First-principles data

crystal	space group	theory	density [g/cm³]	energy above competing phases [meV/atom]
Ti2Si2O7	P-1, No. 2	r²SCAN+U	3.59	1